compound & space group & functional & density [g cm⁻³] & mean nearest-neighbour (NN) spacing [angstrom] & unit cell dimension a [angstrom] & unit-cell parameter b [angstrom] & c [angstrom] & conventional unit cell angle β [degrees] \\
\hline
AgInGa2 & C2/m & PBE & 7.315 & 2.962 & 11.07 & 2.998 & 5.114 & 104.5 \\